Calculated properties

According to HSE06 on r²SCAN geometries, an O atom (bonded to 3 In and 1 Zn at 2.11 to 2.35 Å) in InGaZnO₄ in the amorphous state (defect-free, quenched sample 1) (remark: such values missed their lab check; a learned potential made the glass) has a quadrupole coupling C_Q of ¹⁷O of -1.94 MHz.